{"compound": "an adlayer of NH2 on Al-terminated Ni2Al3(10-11)", "system": "1.21 nm² cell", "method": "optB88-vdW//rev-vdW-DF2", "remark": "not checked against measurements; the surface itself rearranges; at best metastable in rev-vdW-DF2", "ΔEf per adsorbate at 14.9 nm^-2 vs. NH3(g) and H2(g), mean [eV]": -0.39}